α-cristobalite SiO2(101) with 4.9 single silanols per nm², reaction O-H* + SiHCl3 → O-SiHCl2* + HCl (first ligand exchange), 1.63 nm² cell
functional: RPBE//r2SCAN+rVV10
remark: r2SCAN+rVV10 missed its lab check on barriers
activation barrier (largest rise from a minimum to a saddle): 0.96 eV
reverse barrier (largest rise from a minimum to a saddle): 1.23 eV

β-phase Si3N4(0001) at coverages of 6.0 NH2 nm⁻² and 6.0 NH nm⁻², reaction N-InMe(NH2)* + NH3 → N-In(NH2)2* + CH4 (co-reactant's ligand exchange; following N-H* + InMe3 → N-InMe2* + CH4 and then N-InMe2* + NH3 → N-InMe(NH2)* + CH4; the grafted In is bonded to one N and two NH2 of the surface), calculated in a cell of 1.50 square nanometers
functional: rev-vdW-DF2//r2SCAN+rVV10
remark: r2SCAN+rVV10 missed its lab check on barriers
activation barrier (from the adsorbed state): 1.53 eV
transition-state energy (relative to the separated reactants): 1.15 eV
reverse barrier (from the adsorbed products): 1.76 eV

H-terminated Si(110) (one H per surface Si atom), etch step (*Si)(*SiH)2Si• + CH3F(g) → (*Si)(*SiH)2SiF + CH3(g) (the dangling bond taking F from CH3F), computational cell spanning 1.25 nm² in the surface plane
functional: rev-vdW-DF2//r2SCAN+rVV10
remark: r2SCAN+rVV10 missed its lab check on barriers; semilocal DFT tends to lower or remove radicals' barriers
activation barrier (from the adsorbed state): 0.63 eV
transition-state energy (relative to the separated reactants): 0.46 eV
reverse barrier (from the adsorbed products): 1.36 eV
overall barrier (largest rise from any state to a later one, desorption included): 0.63 eV

otherwise hydrogen-terminated Ge(001) 2x1 surface, reaction I* + H* → HI(g) (recombinative desorption) at the two atoms of one dimer (Ge-I and Ge-H), cell cross-section 2.56 nm² parallel to the surface
functional: RPBE//r2SCAN+rVV10
remark: r2SCAN+rVV10 missed its lab check on barriers; no saddle was found
activation barrier: 1.67 eV